Simulation summary

Calculations on rubidium sodium telluride (RbNaTe) (P4/nmm) with r²SCAN yield an enthalpy of formation of -1.2 eV per atom.

Calculations on titanium chromium nitride (Ti2CrN) (R-3m) with PET-OMat-S (machine-learned potential) yield an enthalpy of formation of -0.8 eV per atom.

Calculations on barium aluminum silver germanide (BaAlAgGe2) (I-4m2) with r²SCAN yield an enthalpy of formation of -0.4 eV per atom.

Calculations on rocksaline MgMoN2 with optB88-vdW (remark: doubtful: it includes the strain energy of another functional's geometry) yield an enthalpy of formation of -1.3 eV per atom.

In experiments on Ni2Si (anti-PbCl2 type, low-temperature form, Pnma), the formation enthalpy is -132 kJ/mol (298 K). Calculations on Ni2Si (Fm-3m) with GGA-PBEsol yield an enthalpy of formation of -0.4 eV per atom.

Calculations on cesium silver iodide (Cs3Ag2I) (P4/mmm) with GGA-PBEsol yield an enthalpy of formation of -0.4 eV per atom.

Calculations on MgPb3Ga4O10 (P1) with MS-B86bl (remark: doubtful: it includes the strain energy of another functional's geometry) yield an enthalpy of formation of -1.5 eV per atom.

Calculations on Al4PAs2Sb (R3m) with HSE yield an enthalpy of formation of -0.5 eV per atom.